Computed values

Task: estimate the r²SCAN+rVV10 result for a surface Mo atom (bonded to 10 Mo, and to C of the adsorbate; level with the adsorbate-free surface's top heavy atom; one of 5 alike) beside reacted GaMe3 (split into CH3Ga (on Mo) and 2 × CH3 (on Mo)) on bare Mo(110) (coverage 0.89 per nm²) (remark: other products may be lower).
Answer: shortest bond length Mo-Mo 2.65 Å, longest bond length Mo-Mo 3.17 Å and bond length Mo-C (to the adsorbate) 2.43 Å